Simulation summary

PBE0 run on rhombohedral LaAlO3 (R-3c), F on O's site next to N on O's site (remark: the host may rearrange around F_O–N_O(+2)) finished: double donor level (+2/+1) above E_v = 1.58 eV